As4 Ba1 Mg2 Sr3 in #8 (constrained to the BaSr3Mg2P4 lattice) was studied in HSE06, where its calculated bandgap equals 1.7 eV. Ag2 Mg1 S4 Sb1 in #121 was studied in HSE06, where its calculated bandgap equals 0.0 eV. Al2 Ta1 in #123 was studied in HSE06, where its calculated bandgap equals 0.0 eV. Within r2SCAN, O1 Zn1 is found to have a calculated bandgap of 1.2 eV. Experiment gives it a band gap of 3.2 eV (300 K). Within MS-PBEl, Au2 Cu1 Ga3 Sn3 Zr3 in #2 (-3% equibiaxial strain in (010)) is found to have a calculated bandgap of 0.0 eV. Rb2KInI4 in P2/m was studied in r²SCAN0+SOC, where its calculated bandgap equals 4.5 eV. Within PBE0, Br2 Cd1 Cl2 Li2 in #65 is found to have a calculated bandgap of 5.1 eV. AuAlSSe in I212121 (on the lattice of AgAlSSe) was studied in HSE06, where its calculated bandgap equals 1.5 eV. Al2 Co1 Cu1 in #225 was studied in HSE06, where its calculated bandgap equals 0.0 eV. InB4N4P in R3m was studied in HSE06, where its calculated bandgap equals 0.0 eV. Within HSE06, SrRuTeO6 in P312 (-2.4% uniaxial strain along [0001]) is found to have a calculated bandgap of 1.9 eV. Within PBEsol, Al1 As1 Ba2 O6 in #225 is found to have a calculated bandgap of 0.6 eV.